First-principles data

According to SevenNet-l3i5 (machine-learned potential), CrNbCN [P4/mmm] has a shear modulus (Hill average) of 118.5 GPa, a Young's modulus (Hill average) of 308.8 GPa, a Poisson's ratio (Hill average) of 0.303, a longitudinal speed of sound in a polycrystal of 7.755 km/s, a transverse speed of sound in a polycrystal of 4.124 km/s and an elastic Debye temperature of 632.9 K.